DFT results

With r²SCAN on HSE06 geometries, we obtain for the Sc–H complex (Sc_Zr–H_i) in m-zirconia (charge -1, spin 1/2, about C1 symmetry, nucleus: Zr with 7 O at 2.04 to 2.29 Å, 3.39 Å from the atom with the most spin) (remark: hardly checked against measurements for such a metal; this charge is never the stable one; the orbital term is left out, and may be large; the isotropic part lacks core polarization; in a test radical the isotropic part was over 25% off the all-electron value) a ⁹¹Zr anisotropic hyperfine coupling constant b (A∥ = a + 2b) of -1.56 MHz.